First-principles data

At the PET-OMAD-S (machine-learned potential) level, Nb3HfP2 (space group I4mm) shows a frequency of the lowest Γ-point optical mode (negative values denote imaginary frequencies) of 95.85 cm⁻¹.

At the PET-MAD-S 1.6 (machine-learned potential) level, Ca2Rb2AsSb (space group P4mm) shows a frequency of the lowest Γ-point optical mode (negative values denote imaginary frequencies) of 45.14 cm⁻¹.

According to HSE, Zn2TaMg (space group Fm-3m) has a frequency of the lowest Γ-point optical mode (negative values denote imaginary frequencies) of 147.1 cm⁻¹.

At the r²SCAN level, chalcopyrite silver gallium disulfide (under uniaxial strain of +1.2% in the [110] direction) shows a frequency of the lowest Γ-point optical mode (negative values denote imaginary frequencies) of 33.95 cm⁻¹.

At the rVV10 level, GaScTe3 (space group Cmc21) shows a frequency of the lowest Γ-point optical mode (negative values denote imaginary frequencies) of 33.45 cm⁻¹.

According to GGA-PBEsol, SrCaNF (space group R3m) has a frequency of the lowest Γ-point optical mode (negative values denote imaginary frequencies) of 93.54 cm⁻¹.

At the GGA-PBEsol level, ZrWGe2 (space group P-6m2) shows a frequency of the lowest Γ-point optical mode (negative values denote imaginary frequencies) of 113.7 cm⁻¹, a ρab (phonon-limited, 300 K) of 15.84 μΩ-cm, a ρc (phonon-limited, 300 K) of 34.08 μΩ-cm, a λe-ph of 0.392 and an electronic mean free path at T = 300 K of 8.344 nm.

At the LDA level, red copper oxide (space group Pn-3m) (under +3% shear between [110] and [001]) shows a frequency of the lowest Γ-point optical mode (negative values denote imaginary frequencies) of 45.62 cm⁻¹.

According to r²SCAN+D3(BJ), tungsten sulfide tetrachloride (space group P-1) (at 1 gigapascals) has a frequency of the lowest Γ-point optical mode (negative values denote imaginary frequencies) of 51.57 cm⁻¹.

According to GGA-PBEsol, Ga3InP3Sb (space group Pm) (under +4.5% shear between [010] and [100]) has a frequency of the lowest Γ-point optical mode (negative values denote imaginary frequencies) of 43.37 cm⁻¹.

At the r²SCAN level, Ni2Mo (space group Cmcm) (lattice parameters set to MoRh2 values) shows a frequency of the lowest Γ-point optical mode (negative values denote imaginary frequencies) of 72.33 cm⁻¹.

At the rVV10 level, SnPS3 (space group R-3) (under uniaxial strain of -2% in the [11-20] direction) shows a frequency of the lowest Γ-point optical mode (negative values denote imaginary frequencies) of 41.28 cm⁻¹.

According to GGA-PBEsol, YNiHgSi2 (space group I-4m2) has a frequency of the lowest Γ-point optical mode (negative values denote imaginary frequencies) of 82.56 cm⁻¹.

According to r²SCAN+rVV10, PtMo2S6 (space group C2/m) has a frequency of the lowest Γ-point optical mode (negative values denote imaginary frequencies) of 91.27 cm⁻¹.

At the r²SCAN level, Mg3Cd3S2Se4 (space group P-3m1) shows a frequency of the lowest Γ-point optical mode (negative values denote imaginary frequencies) of 44.13 cm⁻¹.

According to HSE, Pd2Zr3Hf (space group P4mm) (at 2 gigapascals) has a frequency of the lowest Γ-point optical mode (negative values denote imaginary frequencies) of 67.56 cm⁻¹.

According to GGA-PBEsol, KSr3Zn2 (space group P4mm) has a frequency of the lowest Γ-point optical mode (negative values denote imaginary frequencies) of 30.02 cm⁻¹, a ρab (phonon-limited, 300 K) of 44.39 μΩ-cm, a ρc (phonon-limited, 300 K) of 57.89 μΩ-cm, a λe-ph of 0.386 and an electronic mean free path at T = 300 K of 5.126 nm.

At the GGA-PBEsol level, Pt2FeSb (space group I4/mmm) (lattice parameters set to FeRh2Sb values) shows a frequency of the lowest Γ-point optical mode (negative values denote imaginary frequencies) of 67.14 cm⁻¹.

According to PET-OMat-S (machine-learned potential), PtRh2Ru (space group I-4m2) (under uniaxial strain of +0.5% in the [001] direction) has a frequency of the lowest Γ-point optical mode (negative values denote imaginary frequencies) of 145.9 cm⁻¹.

At the rVV10 level, nickel diselenide (space group P-3m1) (under biaxial strain of -1.2% in the (0001) plane) shows a frequency of the lowest Γ-point optical mode (negative values denote imaginary frequencies) of 119.2 cm⁻¹.

At the r²SCAN level, AgSbSe (space group Pnma) shows a frequency of the lowest Γ-point optical mode (negative values denote imaginary frequencies) of 13.66 cm⁻¹, an average κL at 300 K of 0.931 W/m·K and an isotopically pure lattice thermal conductivity κ_pure at 300 K, averaged over x, y and z of 0.933 W/m·K.

At the GGA-PBEsol level, TlMgScI2Br4 (space group C2) shows a frequency of the lowest Γ-point optical mode (negative values denote imaginary frequencies) of 26.13 cm⁻¹, a relative permittivity εr (electronic contribution, averaged over directions) of 4.402 and a n∞ (orientational average) of 2.098.

According to GGA-PBEsol, HfNbRuCu (space group Pmmm) has a frequency of the lowest Γ-point optical mode (negative values denote imaginary frequencies) of -66.37 cm⁻¹.

According to r²SCAN, PtSi2 (space group Fm-3m) has a frequency of the lowest Γ-point optical mode (negative values denote imaginary frequencies) of 255.4 cm⁻¹.

At the GGA-PBEsol level, GaCuHf (space group Immm) shows a frequency of the lowest Γ-point optical mode (negative values denote imaginary frequencies) of -65.60 cm⁻¹.

At the MACE-MPA-0 (machine-learned potential) level, Ta3WCo2 (space group Fmm2) (+1.5% biaxial strain in the (001) plane) shows a frequency of the lowest Γ-point optical mode (negative values denote imaginary frequencies) of 75.48 cm⁻¹.

At the HSE06+D3 level, SrCaI4 (space group P2/m) (-2% biaxial strain in the (100) plane) shows a frequency of the lowest Γ-point optical mode (negative values denote imaginary frequencies) of 36.64 cm⁻¹.

According to PET-OMAD-S (machine-learned potential), GaIn6Sb2As5 (space group R3m) has a frequency of the lowest Γ-point optical mode (negative values denote imaginary frequencies) of 22.85 cm⁻¹, an average κL at 300 K of 8.663 W/m·K, a κL perpendicular to c at 300 K of 9.255 W/m·K, a κph ∥ c at 300 K of 7.481 W/m·K and an isotopically pure lattice thermal conductivity κ_pure at 300 K, averaged over x, y and z of 8.690 W/m·K.

According to GGA-PBEsol, SnGeSSe (space group Pmmn) (at 1.5 gigapascals) has a frequency of the lowest Γ-point optical mode (negative values denote imaginary frequencies) of -41.49 cm⁻¹.

At the PET-OMat-S (machine-learned potential) level, TaTi3Si4 (space group Pmm2) shows a frequency of the lowest Γ-point optical mode (negative values denote imaginary frequencies) of 101.7 cm⁻¹.

According to HSE, tin(IV) oxide (space group Pbca) (under biaxial strain of +1.5% in the (001) plane) has a frequency of the lowest Γ-point optical mode (negative values denote imaginary frequencies) of 50.73 cm⁻¹.

At the GGA-PBEsol level, SrHfN2 (space group P4/nmm) (on the lattice of BaHfN2) shows a frequency of the lowest Γ-point optical mode (negative values denote imaginary frequencies) of 44.22 cm⁻¹, a relative permittivity εr (electronic contribution, averaged over directions) of 6.772 and a n∞ (orientational average) of 2.602.